At the BEEF-vdW level, the (11-20) facet of HfMgAs2 (R3m) (5.7 Å thin film) shows a density of states within about 0.2 eV of the Fermi level of 0.320 states/eV per atom.

At the rVV10 level, a sheet of In2SSeTe (Cm) (1 layer) shows a density of states within about 0.2 eV of the Fermi level of 0.152 states/eV per atom.

At the MS-B86bl level, the (100) facet of SnInAu4Sb2 (I4/mmm) (5.6 Å thin film) (remark: doubtful) shows a density of states within about 0.2 eV of the Fermi level of 0.529 states/eV per atom.

According to LDA, the (10-11) facet of Ir6Nb7 (R-3m) (4.5 Å thin film) has a density of states within about 0.2 eV of the Fermi level of 1.456 states/eV per atom.

According to SG4, SnCu2Au2 (P4/mbm) has a density of states within about 0.2 eV of the Fermi level of 0.246 states/eV per atom.

At the r2SCAN level, a thin (11-20)-oriented layer of Al5NiCo2Ru2 (with a thickness of about 8 Å, orientation given in the ordered crystal's own axes) shows a density of states within about 0.2 eV of the Fermi level of 0.616 states/eV per atom.

At the PBEsol level, the (10-10) facet of Pt2Co (P-62m) (18.9 Å thin film) shows a density of states within about 0.2 eV of the Fermi level of 1.102 states/eV per atom, a spin polarisation near the Fermi level of -60.50 % and a largest spin moment on one atom of 2.075 μB.

According to PBEsol, the (10-10) facet of InPtCe (P-62m) (19.5 Å thin film) has a density of states within about 0.2 eV of the Fermi level of 2.800 states/eV per atom.

At the r2SCAN level, a (11-20) film of Mg4Pt2GaGe (about 11 Å thick (on the ordered crystal's own axes)) (remark: doubtful) shows a density of states within about 0.2 eV of the Fermi level of 0.371 states/eV per atom.

According to r2SCAN, the (101) surface of Cr2Rh3Zn (P4/mmm) (5.7 Å film) has a density of states within about 0.2 eV of the Fermi level of 0.994 states/eV per atom, a spin polarisation near the Fermi level of 66.13 % and a largest spin moment on one atom of 3.574 μB.

At the r2SCAN+rVV10 level, Al3ZnCo2 (P4/mmm) shows a density of states within about 0.2 eV of the Fermi level of 0.233 states/eV per atom, a spin polarisation near the Fermi level of 46.00 % and a largest spin moment on one atom of 0.785 μB.

At the LDA level, the (110) facet of SnAu3Ag (C2/c) (9.1 Å thin film) shows a density of states within about 0.2 eV of the Fermi level of 0.262 states/eV per atom.

According to r2SCAN+SOC, the (11-20) facet of Nb2Ti2C3N (R-3m) (6.2 Å thin film) has a density of states within about 0.2 eV of the Fermi level of 0.456 states/eV per atom.

At the LDA (VWN) level, the (11-20) facet of Ti2CSb (R-3m) (9.6 Å thin film) shows a density of states within about 0.2 eV of the Fermi level of 0.736 states/eV per atom.

At the LDA level, the (110) facet of AlIn5As3Sb3 (Amm2) (8.2 Å thin film) shows a density of states within about 0.2 eV of the Fermi level of 0.320 states/eV per atom.

According to r2SCAN, the (001) facet of BiPdAs (P213) (9.5 Å thin film) has a density of states within about 0.2 eV of the Fermi level of 0.410 states/eV per atom.